First-principles data

## clean, distorted cubic TaN(100) surface, O atom (bonded to C, and to Ta of the surface) of intact adsorbed HCOOH, coverage 0.65 × 10¹⁴ cm⁻²
r2SCAN+rVV10 results
remark: the thin slab distorts; the surface is metastable, as it has a lower form; at best metastable, as a reacted form is lower
O-C bond distance: 1.33 Å
O(adsorbate)-Ta(surface) bond distance: 2.09 Å
height h above the top non-H atom of the adsorbate-free slab: 1.5 Å